DFT results

Sr3Fe2WO9 (C2/m), (110) surface, ending in half a plane of Fe over O (out of SrO3), half a plane of Fe, SrO2 (out of SrO3), half a plane of Fe and SrO, from the bulk band edges; r2SCAN+U; E_vac − E_CBM 2.39 eV